Computed values

## orthorhombic aluminum orthovanadate [No. 63]
DFT (r2SCAN) results
rigidity modulus: 76 GPa
elastic modulus: 188 GPa

## monoclinic La2PdSiO6 [No. 15]
DFT (r2SCAN) results
cell volume per atom: 14.2 A^3/atom

## monoclinic Cu4Ti3O8 (copper titanium oxide) [No. 13], (001) facet
DFT (r2SCAN) results
γ_surf: 0.68 J/m²

## tetragonal Cs2RbIn6 intermetallic [No. 123]
DFT (r2SCAN) results
ΔE_f: -0.24 eV atom⁻¹

## tetragonal LaFe2Si2 (lanthanum iron silicide) [No. 139]
DFT (PBEsol) results
magnetic moment: 0.00 μB per atom

## monoclinic GaZrO4 (gallium zirconium oxide) [No. 12]
DFT (r2SCAN) results
ΔE_f: -2.66 eV atom⁻¹

## orthorhombic ZrTi2Si (zirconium titanium silicide) [No. 63]
DFT (r2SCAN) results
cell volume per atom: 17.6 A^3/atom

## CuMoO3 [P-1]
DFT (r2SCAN) results
theoretical energy band gap: 0.12 eV